{"formula": "α-silicon nitride", "sg": "P31c", "case": "-0.75% biaxial strain in the (0001) plane", "xc": "DFT (PBE)", "strain normal to the (0001) plane [%]": 0.418}
{"formula": "Ge2InGaTe5", "sg": "P3m1", "case": "+2% biaxial strain in the (0001) plane", "xc": "rev-vdW-DF2", "strain normal to the (0001) plane [%]": -2.509}